Computed values

We ran r²SCAN on Ba3Bi2ScO9 (P-3m1) and found that its mean atoms-in-molecules (AIM) charge on Ba is 1.60 e, its mean atoms-in-molecules (AIM) charge on Bi is 2.40 e, its mean atoms-in-molecules (AIM) charge on Sc is 2.10 e and its mean atoms-in-molecules (AIM) charge on O is -1.30 e.
When Ti4NbIr5 (P4/mmm, tetragonal) is calculated with r²SCAN, the mean atoms-in-molecules (AIM) charge on Ti is 1.55 e, the mean atoms-in-molecules (AIM) charge on Nb is 1.20 e and the mean atoms-in-molecules (AIM) charge on Ir is -1.48 e.
When C12H26N6O8 (P-1, triclinic) is calculated with r2SCAN+rVV10, the mean atoms-in-molecules (AIM) charge on C is 0.87 e, the mean atoms-in-molecules (AIM) charge on H is 0.30 e, the mean atoms-in-molecules (AIM) charge on O is -1.27 e and the mean atoms-in-molecules (AIM) charge on N is -1.33 e.
We ran r²SCAN on ScZr2Cu3 (Cmmm) and found that its mean atoms-in-molecules (AIM) charge on Sc is 1.49 e, its mean atoms-in-molecules (AIM) charge on Zr is 1.24 e and its mean atoms-in-molecules (AIM) charge on Cu is -1.32 e.
We ran r²SCAN on MgIn8 (I4/mmm, tetragonal) and found that its mean atoms-in-molecules (AIM) charge on Mg is 1.39 e and its mean atoms-in-molecules (AIM) charge on In is -0.17 e.
We ran r2SCAN+rVV10 on C15H18ClNO2 (P-1, triclinic) and found that its mean atoms-in-molecules (AIM) charge on C is 0.20 e, its mean atoms-in-molecules (AIM) charge on H is 0.06 e, its mean atoms-in-molecules (AIM) charge on O is -1.24 e, its mean atoms-in-molecules (AIM) charge on N is -1.34 e and its mean atoms-in-molecules (AIM) charge on Cl is -0.28 e.
When CaAg4F7 (P-1, triclinic) is calculated with r²SCAN, the mean atoms-in-molecules (AIM) charge on Ag is 0.88 e, the mean atoms-in-molecules (AIM) charge on Ca is 1.66 e and the mean atoms-in-molecules (AIM) charge on F is -0.74 e.
We ran r2SCAN+rVV10 on C8H12BGaIN4S2 (C2/m) and found that its mean atoms-in-molecules (AIM) charge on Ga is 0.86 e, its mean atoms-in-molecules (AIM) charge on B is 2.06 e, its mean atoms-in-molecules (AIM) charge on C is 0.49 e, its mean atoms-in-molecules (AIM) charge on N is -1.39 e, its mean atoms-in-molecules (AIM) charge on H is -0.03 e and its mean atoms-in-molecules (AIM) charge on S is -0.21 e.
When La3Pd2Cu3 (Cmcm) is calculated with r²SCAN, the mean atoms-in-molecules (AIM) charge on La is 1.44 e, the mean atoms-in-molecules (AIM) charge on Pd is -1.15 e and the mean atoms-in-molecules (AIM) charge on Cu is -0.67 e.
We ran r²SCAN on Nb4SiSb2 (I4/mcm, tetragonal) and found that its mean atoms-in-molecules (AIM) charge on Nb is 0.74 e, its mean atoms-in-molecules (AIM) charge on Si is -1.09 e and its mean atoms-in-molecules (AIM) charge on Sb is -0.93 e.
When Mn2Pd9Ga (P4/mmm, tetragonal) is calculated with r²SCAN, the mean atoms-in-molecules (AIM) charge on Mn is 0.97 e, the mean atoms-in-molecules (AIM) charge on Pd is -0.29 e and the mean atoms-in-molecules (AIM) charge on Ga is 0.69 e.
We ran r2SCAN+rVV10 on MnPSe3 (C2/m, monoclinic) and found that its mean atoms-in-molecules (AIM) charge on Mn is 1.16 e, its mean atoms-in-molecules (AIM) charge on P is 0.42 e and its mean atoms-in-molecules (AIM) charge on Se is -0.53 e.
We ran r²SCAN on ScZrIr (Pnma) and found that its mean atoms-in-molecules (AIM) charge on Sc is 1.52 e, its mean atoms-in-molecules (AIM) charge on Zr is 1.39 e and its mean atoms-in-molecules (AIM) charge on Ir is -2.92 e.
When SrCaGa4 (Imm2, orthorhombic) is calculated with r²SCAN, the mean atoms-in-molecules (AIM) charge on Sr is 1.29 e, the mean atoms-in-molecules (AIM) charge on Ca is 1.34 e and the mean atoms-in-molecules (AIM) charge on Ga is -0.66 e.
We ran r2SCAN+rVV10 on Sr2PdAu3Sb4 (P-4m2, tetragonal) and found that its mean atoms-in-molecules (AIM) charge on Sr is 1.46 e, its mean atoms-in-molecules (AIM) charge on Pd is -0.53 e, its mean atoms-in-molecules (AIM) charge on Au is -0.84 e and its mean atoms-in-molecules (AIM) charge on Sb is 0.03 e.
When Sr2InSn6 (Immm, orthorhombic) is calculated with r²SCAN, the mean atoms-in-molecules (AIM) charge on Sr is 1.33 e, the mean atoms-in-molecules (AIM) charge on In is 0.11 e and the mean atoms-in-molecules (AIM) charge on Sn is -0.46 e.
When TiTaMoMn (F-43m) is calculated with r²SCAN, the mean atoms-in-molecules (AIM) charge on Ti is 1.22 e, the mean atoms-in-molecules (AIM) charge on Ta is 0.30 e, the mean atoms-in-molecules (AIM) charge on Mo is -0.96 e and the mean atoms-in-molecules (AIM) charge on Mn is -0.55 e.
When YPd4Sn12 (Im-3, cubic) is calculated with r²SCAN, the mean atoms-in-molecules (AIM) charge on Y is 1.63 e, the mean atoms-in-molecules (AIM) charge on Pd is -0.89 e and the mean atoms-in-molecules (AIM) charge on Sn is 0.16 e.
We ran r2SCAN+U on VO2 (Pbca, orthorhombic) and found that its mean atoms-in-molecules (AIM) charge on V is 2.22 e and its mean atoms-in-molecules (AIM) charge on O is -1.11 e.
We ran r²SCAN on BaAu5Sn2 (Immm, orthorhombic) and found that its mean atoms-in-molecules (AIM) charge on Ba is 1.38 e, its mean atoms-in-molecules (AIM) charge on Au is -0.53 e and its mean atoms-in-molecules (AIM) charge on Sn is 0.62 e.
When Na3H2F (C2/c, monoclinic) is calculated with r²SCAN, the mean atoms-in-molecules (AIM) charge on Na is 0.85 e, the mean atoms-in-molecules (AIM) charge on H is -0.81 e and the mean atoms-in-molecules (AIM) charge on F is -0.92 e.
When MoNi3Pt (P-1, triclinic) is calculated with r²SCAN, the mean atoms-in-molecules (AIM) charge on Mo is 0.77 e, the mean atoms-in-molecules (AIM) charge on Ni is 0.00 e and the mean atoms-in-molecules (AIM) charge on Pt is -0.76 e.
We ran r²SCAN on CeHf2N4 (Cmcm, orthorhombic) and found that its mean atoms-in-molecules (AIM) charge on Ce is 2.05 e, its mean atoms-in-molecules (AIM) charge on Hf is 2.39 e and its mean atoms-in-molecules (AIM) charge on N is -1.71 e.
When Sc3RuPt2Ge3 (Amm2, orthorhombic) is calculated with r²SCAN, the mean atoms-in-molecules (AIM) charge on Sc is 1.61 e, the mean atoms-in-molecules (AIM) charge on Ru is -0.70 e, the mean atoms-in-molecules (AIM) charge on Pt is -1.22 e and the mean atoms-in-molecules (AIM) charge on Ge is -0.56 e.